{"formula": "B2 CuPd", "xc": "r²SCAN", "DOS near EF (about ±0.2 eV) [states/eV per atom]": 0.801, "average band velocity magnitude at EF [10⁵ m/s]": 3.390, "isotropic shear modulus μ (Hill approximation) [GPa]": 48.62, "Hill Young's modulus EH [GPa]": 133.3, "c11 [GPa]": 193.9, "c12 [GPa]": 162.0}